DFT results

harmonic transition-state theory on r2SCAN+rVV10//rev-vdW-DF2 predicts that the decomposition of surface-bound SiCl₄ to surface-bound SiCl₃ and chlorine adatom on Mo(110) (remark: the same calculation in rev-vdW-DF2 missed its lab check on barriers; the saddle is mainly another motion than the bond's breaking; further bonds break past the saddle) has a decadic logarithm of the forward rate coefficient in s⁻¹ at 200 °C of 11.9, a decadic logarithm of the forward rate coefficient in s⁻¹ at 300 °C of 12.0, a decadic logarithm of the forward rate coefficient in s⁻¹ at 400 °C of 12.0, a log10 kb (s⁻¹ per site, unit coverages) at 300 °C of -13.4 and a log10 of the probability of reaction per surface impingement from the gas at 300 °C of 0.0.
transition-state theory on ωB97M(2)//PBE0-D3(BJ) predicts that the gas-phase reaction TaF4(OEt) → TaF4(OH) + C2H4 (remark: not checked against measurements) has a common logarithm of the unimolecular rate coefficient in the high-pressure limit (s⁻¹), 200 °C of -10.6, a common logarithm of the unimolecular rate coefficient in the high-pressure limit (s⁻¹), 300 °C of -6.4 and a common logarithm of the unimolecular rate coefficient in the high-pressure limit (s⁻¹), 400 °C of -3.4.
r2SCAN+rVV10//rev-vdW-DF2 gives AlH₃/Al₃Ta(110) (Al-terminated) (remark: the same calculation in rev-vdW-DF2 missed its lab check on binding energies) an adsorption free energy in the harmonic approximation at 200 °C and 10 Pa of -1.18 eV, an adsorption free energy in the harmonic approximation at 300 °C and 10 Pa of -0.93 eV and an adsorption free energy in the harmonic approximation at 400 °C and 10 Pa of -0.68 eV.
r2SCAN with semicore states predicts that a Ga atom (bonded to 4 O at 1.77 to 1.90 Å) in reduced-density amorphous InGaZnO₄ (ρ = 5.24 g cm⁻³) (defect-free, melt-quenched sample 2) (remark: such values missed their lab check; a learned potential made the glass) has a ⁷¹Ga quadrupole coupling C_Q (eQV_zz/h) of -25.8 MHz.
r2SCAN+rVV10 predicts that the (101̄0)-plane 180° domain wall of wz-CuI (zigzag 180° wall with IDB* atomic structure, -3% biaxial strain ⊥ Ps) (remark: not checked against measurements; sensitive to the k-mesh; a lower form on the path isn't counted) has a domain wall formation energy per unit area of -109 mJ/m².
rev-vdW-DF2//r2SCAN+rVV10 predicts that the reaction O-SiMe3* + H2O → O-H* + SiMe3(OH) (inhibitor's displacement; following O-H* + SiMe3(NMe2) → O-SiMe3* + HNMe2; the grafted Si is bonded to one O of the surface) on α-Al₂O₃(0001), hydroxylated, 15.3 bridging OH groups/nm² (surface supercell of 1.37 nm²) (remark: not checked against measurements) has an energy of adsorption before reaction, with negative values for bound states of -0.61 eV and a reaction energy for the lowest-energy site found, between separated reactants and separated products of 0.02 eV.
DFT-PBEsol predicts that the band of the symmetric Si-H stretch of SiH2 bonded to I and O (one mode per cell) at the reacting site after the step O-H* + SiH2I2 → O-SiH2I* + HI on α-cristobalite SiO₂(101) slab bearing 4.9 single silanols (≡Si-OH) per square nanometer of surface (simulation cell of 1.6 nm²) (remark: not checked against measurements; the product may have lower forms) has an infrared intensity I⊥ (per cell, field perpendicular to the surface plane) of 4.7 km/mol.
r2SCAN+rVV10//rev-vdW-DF2 predicts that solid Ga(dmae)2Cl (molecular crystal, space group Pna21, 4 formula units per primitive cell, an ordered model of a disordered crystal) (remark: the same calculation in rev-vdW-DF2 missed its lab check on differences between like compounds) has an electronic sublimation energy (no vibrational corrections) of 113.0 kJ/mol and an enthalpy of sublimation at 298 K of 107.4 kJ/mol.
HSE06 on r2SCAN+rVV10 geometries predicts that a substrate-free HfO₂ film with a thickness of 6 cation layers, cut parallel to the (001) plane of the polar Pca21 crystal (4 H₂O added per 26 Å² cell on each of the two surfaces, polar c axis, (+) and (−) faces those of the as-cut slab) (remark: not checked against measurements; the film left that phase as it relaxed, and what it became depends on the search; some molecules are loosely bound and turn easily; sensitive to the arrangement of H; the k-mesh can miss a band edge) has an ionization energy I at the face with positive polarization charge of 5.82 eV, an ionisation energy at the polarisation's negative face of 6.45 eV, a depth of the conduction band minimum below the vacuum level of the positive polar face of 1.04 eV, a χ (P⁻ surface) of 1.68 eV and a computed band-gap energy (counting any surface states) of 4.8 eV.
ωB97M-V//PBE0-D3(BJ) gives the gas-phase reaction BF3(thf) → BF3 + THF (thf: tetrahydrofuran) (remark: this method missed its lab check) a bond dissociation enthalpy, ΔH_298 of 72.4 kJ/mol, a ΔG_rxn at 298 K and 1 bar of 24 kJ/mol, a ΔG_rxn at 500 K and 1 bar of -10 kJ/mol and a ΔG_rxn at 700 K and 1 bar of -42 kJ/mol.
r2SCAN-D4//ωB97X-D3(BJ) predicts that the gas-phase dissociative ionization e⁻ + MoCp(OH)2 → Mo(OH)2 + Cp⁺ + 2 e⁻ (remark: not checked against measurements; a ground state's spin is unsure) has a thermochemical reaction threshold ΔE(0 K) of 11.51 eV.
r2SCAN with semicore states gives an O atom (bonded to 2 Ga and 1 Zn at 1.85 to 1.93 Å) in amorphous In-Ga-Zn oxide (In:Ga:Zn = 1:3:2) (defect-free, quenched sample 7) (remark: such values missed their lab check; a learned potential made the glass) a C_Q (e²qQ/h) of ¹⁷O of 5.46 MHz.